## gaseous GeMe3(dmae), name: (2-dimethylaminoethoxy)trimethylgermane
ωB97M-V without VV10//ωB97X-D3(BJ) results
dipole moment: 1.74 D